[r2SCAN meta-GGA] zinc-blende ZnSe (F-43m), Nb on Zn's site: net atomic charge of Nb from Bader analysis, defect charge state +3 = 1.78 e, net atomic charge of Nb from Bader analysis, defect charge state +2 = 1.65 e, net atomic charge of Nb from Bader analysis, defect charge state +1 = 1.46 e, net atomic charge of Nb from Bader analysis, defect charge state 0 = 1.22 e
[r2SCAN meta-GGA] Al1 Ga3 P4 (P-43m, no. 215), Ga-site Nb, ordered alloy (remark: this charge state isn't settled): net atomic charge of Nb from Bader analysis, defect charge state -1 = 1.22 e